Calculated properties

formula  symmetry  case  functional  remark  calculated Eg [eV]
orthorhombic NbS12Se4TaW6  Imm2  -  rVV10  -  0.00
monoclinic CuGaHg2S4  C2  -  rSCAN  -  0.18
rhombohedral As3B5PSb  R3m  under biaxial strain of +1% in the (0001) plane, other dimensions fixed  r2SCAN+D3(BJ)  -  0.70
CaFe3O4  Pm-3m  spins up-up-down  PBEsol+SOC  -  0.00
monoclinic Pb3S8Sn3Zn2  Cm  -  DFT (LDA)  -  0.00
triclinic C8H9N3O2Se2  P-1  -  r2SCAN+D3(BJ)  -  2.58
trigonal Cd2N2Sr  P-3m1  -  DFT-HSE06  -  0.47
Y4N2STe2  C2/m  -  DFT-HSE06  -  1.57
tetragonal Cd2MgS2Se  I4mm  -  B3PW91  -  1.33
cubic C4H6AuF6N2P  Pa-3  under uniaxial strain of +2% in the [110] direction, other dimensions fixed  HSE06+D3(BJ)  doubtful: the cells may differ in a second way, such as a distortion that only some of them made, so their differences needn't come from the stated change  5.91
tetragonal Al4CaIrSi2  P4/mmm  -  SOGGA  -  0.00
rhombohedral Ga2In2SeTe3  R3m  (0001) biaxial strain, ε = -1.2%  DFT-r2SCAN  -  0.00